DFT results

* Gd$_2$EuO$_3$ (gadolinium europium oxide) (space group Imm2, no. 44), +1.5% uniaxial strain along [100]: MACE-MPA-0 (machine-learned potential) strain energy 1.114 meV per atom, uniaxial tensile stress (negative in compression) 1.188 GPa
* SnGe$_2$Si$_2$ (space group Cm, no. 8), -3% biaxial strain in the (100) plane, other dimensions held: MACE-MPA-0 (machine-learned potential) strain energy 24.17 meV per atom, mean in-plane stress σ$_∥$ (positive = tensile) -5.793 GPa
* K$_3$SbTe$_4$ (space group R3c, no. 161), -2.4% uniaxial strain along [11-20], other dimensions held: MACE-MPA-0 (machine-learned potential) (remark: doubtful) strain energy 1.146 meV per atom, uniaxial tensile stress (negative in compression) -0.380 GPa
* InBi$_3$Te$_3$ (indium bismuth telluride) (space group R3m, no. 160), +2% biaxial strain in the (0001) plane: PBE+D3(BJ) strain energy 2.227 meV per atom, mean in-plane stress σ$_∥$ (positive = tensile) 0.447 GPa